Simulation summary

Compound, Symmetry, Case, Functional, Result
CoNiB2, Amm2, -3% biaxial strain in the (001) plane, PBEsol, d_max from B to its first coordination shell 2.137 Å
Ni4B3, C2/c, +1% biaxial strain in the (100) plane, PBE, d_max from B to its first coordination shell 2.131 Å; out-of-plane strain ε⊥ for the (100) orientation -0.702 %